Computed values

Crystal	Case	Theory	Remark	Result
clean Mo(110)	C atom (bonded to O and 2 C, and to Mo of the surface; C-O 1.40 Å, C-C 1.46 to 1.51 Å, C-surface Mo 2.22 Å; one of 2 alike) of intact adsorbed Ru(acac)3, adsorbate coverage of 0.65 per nm²	RPBE ΔSCF on r²SCAN+rVV10 geometries	its lab check passed, but had no case like this; partly dissociated, with a bond stretched by over 18%; at best metastable, as a reacted form is lower	C 1s core-level binding energy (CLBE, Fermi-level reference, aligned to one measured peak) 285.23 eV
amorphous phase of In-Ga-Zn-O with 2:3:1 cation stoichiometry	O atom (bonded to 2 In and 1 Ga; 3.45 Å from the defect) at interstitial H (charge +1; as a hydroxyl; nearest metals Zn at 2.5 Å, Ga at 2.6 Å, In at 2.6 Å, In at 2.7 Å and In at 2.7 Å)	HSE06 on r²SCAN geometries	such values missed their lab check; a learned potential made the glass	electric quadrupole coupling constant C_Q of the O-17 nucleus 5.49 MHz
freestanding (111)-oriented ZrO2 thin film 6 cation layers thick, cut from the ferroelectric orthorhombic Pca2_1 phase	polar axis c, with 1 × (OH⁻ added on the positive face and H⁺ added on the negative face), doped with 1 Al for Zr and 1 interstitial H per 46 Å² cell, dopants in the middle layers	one-shot HSE06 on r²SCAN+rVV10 orbitals and geometries	not checked against measurements; sensitive to the arrangement of H; the k-mesh can miss a band edge	ionisation energy EI on the P+ side 7.32 eV; ionization potential of the negatively polarized surface 7.04 eV; EA (positive polar face) 2.00 eV; electron affinity χ of the negatively poled surface 1.71 eV; calculated electronic band gap (counting any surface states) 5.32 eV
amorphous indium zinc oxide with an atomic In:Zn ratio of 5:1	O atom (bonded to 2 In and 2 Zn; 3.63 Å from the defect) at interstitial H (charge +1; as a hydroxyl; nearest metals In at 2.6 Å, In at 2.7 Å, In at 2.8 Å, In at 2.9 Å and In at 3.1 Å)	r2SCAN meta-GGA	such values missed their lab check; a learned potential made the glass	electric quadrupole coupling constant C_Q of the O-17 nucleus 2.11 MHz; quadrupolar asymmetry parameter ηQ 0.29
elementary step RhCl(CO)2* → Rh(CO)2* + Cl* on Cl-covered Rh(211) with 5.6 preadsorbed Cl atoms per nm²	simulation cell of 1.07 nm² in the surface plane	r²SCAN+rVV10//rev-vdW-DF2	the same calculation in rev-vdW-DF2 missed its lab check on clean surfaces' barriers; any barrier to entering the layer is left out; no saddle, and the path may rise further; the slab's lower magnetic state isn't used	barrier along the proposed path, relative to the gas-phase reactant -3.35 eV
bixbyite yttrium oxide	Y-site Ge complexed with Y-site Ge, lowest-energy configuration for each charge state	HSE06 hybrid DFT	not checked against measurements	variation in defect formation energy with Fermi level at the top of the valence band, charge state +2, isotropic volume change of -1.5% -284 meV; variation in defect formation energy with Fermi level at the top of the valence band, charge state +2, isotropic volume change of +1.5% 256 meV; strain-induced change in formation energy of the defect in charge state +2 with the Fermi level at the valence band maximum, most favourable orientation, (001) biaxial strain of -2% -498 meV; strain-induced change in formation energy of the defect in charge state +2 with the Fermi level at the valence band maximum, most favourable orientation, (001) biaxial strain of +2% 255 meV; formation enthalpy change of the defect in charge state +2 with uniaxial loading along [110] to -1% strain, preferred orientation, Fermi energy at the valence-band edge -110 meV; formation enthalpy change of the defect in charge state +2 with uniaxial loading along [110] to +1% strain, preferred orientation, Fermi energy at the valence-band edge -5 meV
monoclinic hafnium oxide	Hf-site Ta complexed with Hf-site Y, charge -1, spin 1/2, about C1 symmetry, nucleus: Hf with 7 O at 2.04 to 2.24 Å, 3.41 Å from the atom with the most spin	PBEsol on HSE06 geometries	hardly checked against measurements for such a metal; the isotropic part lacks core polarization	¹⁷⁷Hf Fermi contact hyperfine interaction 24.7 MHz; ¹⁷⁷Hf dipolar HFC A_dip (A∥ = A_iso + 2A_dip) -0.46 MHz
HfI4 + SiCl3 → HfI3 + SiCl3I (abstraction, gas phase)	-	r²SCAN-D4//ωB97X-D3(BJ)	the same calculation in ωB97M-V missed its lab check on activation energies; the saddle lies below the separated products; part of the path wasn't followed, so the barrier may be higher; strong spin-orbit coupling is left out	transition-state enthalpy at 298 K (relative to the separated reactants, doublet path) 18.7 kJ/mol